Simulation summary

VASP (PBEsol, Makov-Payne) gives Se-doped Al$_{48}$N$_{48}$ under +1.5% strain a (+/−) level depth of -0.231 eV, a correlation energy U of the defect center of 0.578 eV and a photoionization energy of 0.493 eV.
VASP (PBEsol, Makov-Payne) predicts that Sn-doped Al$_{28}$Ga$_{18}$In$_{2}$N$_{48}$ under +2% strain has a (+/−) level depth of -0.379 eV, a correlation energy U of the defect center of 0.842 eV and a photoionization energy of 0.738 eV.
HSE (32% exact exchange) with Kumagai-Oba charge correction predicts that O in Al24Ga24N48 has a (+/−) level depth of 0.224 eV, a correlation energy U of the defect center of -0.362 eV and a photoionization energy of 1.60 eV.
Our DFT code (r²SCAN, Freysoldt) gives Ge-doped Al$_{20}$Ga$_{26}$B$_{2}$N$_{48}$ under −1.5% strain a (+/−) level depth of -0.613 eV and a correlation energy U of the defect center of 1.32 eV.